Computed values

pentatungsten trisilicide in C2/c, silver replacing tungsten (15-fold site), 1/20 substitution | r2SCAN meta-GGA (remark: doubtful: a label or description may not fit the structure that was computed) | lattice constant a 10.83 Å
Pd2Zn5, (100) film, about 13 Å thick, with Mg for the outermost Zn | r2SCAN meta-GGA | work function 4.02 eV
W3MoSSe7 in Pm, neutral Se vacancy (site 6 of 7), 24-atom cell, from the pure elements | r²SCAN+SOC (remark: doubtful: it includes the strain energy of another functional's geometry) | formation energy 2.91 eV
In2Al3P2As3 in C2 | HISS | computed band gap 2.38 eV
Ba5Mg in P4/mmm | HSE06 hybrid DFT | computed band gap 0.00 eV
Po2Bi2S in R-3m, sheet, thickness 1 layer | r²SCAN+D3(BJ) | electron effective mass 0.07 electron masses
CuAu-ordered copper indium disulfide in P-4m2, ruthenium replacing indium, 1/8 substitution | HSEsol | computed widest gap near the Fermi level 0.715 eV | computed gap between filled and empty levels 0.715 eV | net spin moment of the cell 1 μB | largest spin moment on one atom 0.599 μB; vs observed: undoped CuInS2 (I-42d): band gap 1.53 eV (bulk)
Y2ScInO in P4/mmm, neutral antisite yttrium on the indium sublattice, 30-atom cell, chemical potentials of the pure elements | vdW-DF-cx (remark: doubtful: it includes the strain energy of another functional's geometry) | formation energy 2.61 eV
SrLa2SnO6 (001) surface in P21/c, 9.0 Å thick film | HSE06 hybrid DFT | computed band gap 3.43 eV
VSnPtS6 in Cm, sheet, thickness 1 layer | HSE06+D3(BJ) (remark: doubtful: it includes the strain energy of another functional's geometry) | formation energy -0.54 eV per atom
MgSc2RuC in P4/mmm, neutral Mg interstitial, 30-atom cell | DFT (PBEsol) | density of states within about 0.4 eV of the Fermi level 0.485 states/eV per atom
AuSn5Sb4 in I4/mmm, (100) surface, 8.5 Å film | HSE06 hybrid DFT | computed band gap 0.00 eV
MnCr2GeSe6 in R3, neutral missing chromium atom (site 1 of 2), 30-atom cell, chemical potentials of the pure elements | SevenNet-l3i5 (machine-learned potential) | formation energy 1.42 eV
ZrIn2Al (100) surface in I4/mmm, 6.2 Å thick film | r²SCAN+D3(BJ) | work function 4.28 eV
GaSi3C3N in Pm | AFQMC | cohesive energy 6.032 eV/atom
SnPtGe in F-43m, Al substituting for Ge, 1 in 8 | HSE06 hybrid DFT (remark: doubtful) | density of states within about 0.4 eV of the Fermi level 0.259 states/eV per atom
TaNbW2 (110) surface in P4/mmm, 9.1 Å thick film | vdW-DF3-opt1 (remark: doubtful: it includes the strain energy of another functional's geometry) | surface energy 3.08 J/m²
Co2PdNi in P3m1 | AM05+SOC | largest spin moment on one atom 1.837 μB | largest orbital moment on one atom, in size 0.085 μB
Sc2SbTe in R3m, (11-20) surface, 8.1 Å film | r2SCAN meta-GGA | mean distance to the nearest neighbour 2.811 Å | distance between the film's outermost nuclei 6.668 Å | shortest distance between two atoms 2.720 Å
CsY2F7 in Cmmm, oxygen replacing fluorine (site 2 of 3), 1/21 substitution | r²SCAN+D3(BJ) | net spin moment of the cell 1 μB | largest spin moment on one atom 0.897 μB
PtNiZn3 in C2/c, (001) surface, 4.3 Å film | DFT (PBEsol) | surface energy 1.40 J/m²
In3GaAl3N7 in Cm, neutral nitrogen self-interstitial, simulation box of 42 atoms | PBEsol+D3 (remark: doubtful) | computed widest gap near the Fermi level 0.483 eV
MgZrNi2 in Fm-3m, (110) surface, 8.7 Å film | r2SCAN meta-GGA | mean distance to the nearest neighbour 2.574 Å | distance between the film's outermost nuclei 6.844 Å | shortest distance between two atoms 2.528 Å
NbAu2Ag in Cm | HSE06 hybrid DFT | density of states within about 0.4 eV of the Fermi level 0.467 states/eV per atom